First-principles data

| Formula | Case | Method | Minimum Mn–Mo separation [Å] | QTAIM (Bader) atomic charge of the Mn solute [e] | Δδn (normal expansion, relative to clean GB) [Å] |
|---|---|---|---|---|---|
| Mn at the Σ3 (110) twist grain boundary in bcc Mo | substituting for Mo, 1.19 solute atoms per nm² | r2SCAN meta-GGA | 2.69 | 0.22 | -0.02 |